Computed values

We ran rev-vdW-DF2 on the band of the Si-Si stretch of SiH2 bonded to two Si (mixed with the Si-Si stretch of SiH3 bonded to Si; motion of the slab's own bonds; one mode per cell) at the reacting site after the step Si2H6(g) → Si2H5* + H* (at two bonded surface atoms (bare Si and bare Si)) on otherwise H-covered Si(110) (1.3 nm² cell) (remark: the product may have lower forms) and found that its harmonic wavenumber is 471 cm-1.
When the band of the wag of CH2 bonded to C and Si (one mode per cell) at the reacting site after the step O-H* + Si(nPr)Cl3 → O-Si(nPr)Cl2* + HCl on a-SiO2 with 4.1 surface OH sites per nm² (A_cell = 1.5 nm²) is calculated with r2SCAN+rVV10 (remark: such values missed their lab check in r2SCAN+rVV10; one small patch, and a learned potential made the glass; the product may have lower forms), the harmonic wavenumber is 1223 cm-1.
When the fluorine-hydrogen pair (F_O–H_i) in monoclinic HfO2 (charge -2, at a 4-fold site of O, C1 symmetry, local vibrational mode: the 3rd highest of 3) is calculated with RPBE at r2SCAN's lattice, the harmonic wavenumber is 940 cm-1.
When the band of the antisymmetric deformation of CH3 bonded to N (the lower in wavenumber of 2 such; one mode per cell) at the reacting site after the step Hf(NEtMe)4 → Hf(NEtMe)3* + NEtMe* on pristine β-Si3N4(0001) (A_cell = 1.5 nm²) is calculated with GGA-PBEsol (remark: such values missed their lab check in r2SCAN+rVV10; the product may have lower forms), the harmonic wavenumber is 1325 cm-1.